Task: estimate the HSE12 result for NiLi2Br5 (space group Cm, no. 8).
Answer: total magnetic moment per atom 0.00 μB/atom

Q: What does r2SCAN-L give for AlIn2TiO6 (space group R3, no. 146)?
A: The total magnetic moment per atom is 0.09 μB/atom.

Q: What does PBEsol+SOC give for CoPd2Sc (space group P4/mmm, no. 123)?
A: The total magnetic moment per atom is 0.40 μB/atom.

Q: What does r2SCAN+SOC give for Na4NiO4 (space group C2/m)?
A: The total magnetic moment per atom is 0.22 μB/atom.